DFT results

DFT-PBEsol run on Ru2CoCuAl4 (P4mm) finished: lowest optical-branch frequency at the BZ center (negative for an imaginary mode) = 106.4 cm-1
DFT-PBEsol run on beta-beryllia, Pt_Be defect, dopant: Pt, 12.5% finished: net spin magnetic moment per cell = 2 μB
DFT-PBEsol run on Fe2Co3Ni4 (C2/m) finished: volume per atom = 10.6 Å^3/atom
mTASK run on FrScSe2 (P63/mmc) finished: calculated largest eigenvalue gap in the neighborhood of the Fermi level = 2.835 eV, calculated energy separation between the highest filled and lowest empty states = 2.835 eV
vdW-DF2 run on AgAl, (100) film, about 9 Å thick ({110} on the underlying cubic axes), with Ga for the outermost Al (remark: doubtful) finished: N(E) within ~0.2 eV of EF = 0.366 states/eV per atom
DFT-PBEsol run on Ti3AlC (Pm-3m), Ta_Ti defect, substituted fraction x = 1/24 finished: substitution energy E_sub = 0.69 eV
DFT (LDA) run on tantalum tetratelluride (C2/c), Re_Ta defect, substituted fraction x = 1/6 finished: calculated energy separation between the highest filled and lowest empty states = 0.000 eV
DFT-PBEsol run on FeMnPtPd2Ni3 (Pm) finished: volume per atom = 12.7 Å^3/atom
rVV10 run on CuN3C3H4Cl (P-1), C_i[0] defect, 24-atom cell, μi = μi(pure element) finished: formation enthalpy = 3.33 eV
DFT (LDA) run on CdSe, (10-10) film, about 11 Å thick, with Te for the outermost Se finished: ionization energy = 5.23 eV
SevenNet-0 (machine-learned potential) run on Zr2O (P42/mnm) (remark: doubtful: it relaxed to a cell whose proportions differ from the given one's by over 8%) finished: E_f = -1.77 eV/atom
DFT-r2SCAN run on TiMnRh2 (P4/mmm), Mn_Rh[0] defect, 32-atom cell, μi = μi(pure element) finished: formation enthalpy = 1.70 eV
r2SCAN+SOC run on Mg2Y3In (P-3m1), (10-10) surface, 9.1 Å film finished: surface energy = 1.19 J/m²
AM05 run on Ga7P3As4 (R3m) (remark: doubtful: it includes the strain energy of another functional's geometry) finished: E_f = -0.35 eV/atom
HISS run on lanthanum scandate (P-6m2), (11-20) face, d_slab = 8.9 Å finished: EA = 3.97 eV
SevenNet-0 (machine-learned potential) run on AgSbH6 (Fm-3m) finished: E_f = 0.28 eV/atom
DFT-PBEsol run on B4PAsSb2 (R3m), (11-20) face, d_slab = 7.0 Å finished: calculated energy band gap = 0.32 eV
DFT-HSE06 run on B-niobium(V) oxide, Re_Nb defect, substituted fraction x = 1/8 finished: calculated largest eigenvalue gap in the neighborhood of the Fermi level = 1.686 eV, calculated energy separation between the highest filled and lowest empty states = 1.566 eV, net spin magnetic moment per cell = 2 μB, largest atomic spin magnetic moment = 1.563 μB; vs expt.: undoped Nb2O5 (amorphous): band gap 3.4 eV
DFT-r2SCAN run on TiAuZn2, (110) film, about 9 Å thick finished: N(E) within ~0.2 eV of EF = 0.549 states/eV per atom
DFT-r2SCAN run on Ca4Zn3In (I4/mmm), neutral Zn vacancy (site 2 of 2), 32-atom cell finished: N(E) within ~0.4 eV of EF = 0.640 states/eV per atom
DFT-r2SCAN run on AgZn4 (C2/m) finished: N(E) within ~0.2 eV of EF = 0.245 states/eV per atom
HSE12 run on La3In2Ga2 (C2/m), (010) face, d_slab = 6.2 Å finished: calculated energy band gap = 0.00 eV
vdW-DF-C09 run on TiAg2Al, (110)-oriented slab, film thickness ~8 Å finished: magnetic moment = 0.30 Bohr magnetons per atom
DFT (LDA) run on NiHfAs2, (001)-oriented slab, ~13 Å thick, indexed on the ordered crystal's axes, outermost As replaced by Bi finished: N(E) within ~0.2 eV of EF = 0.435 states/eV per atom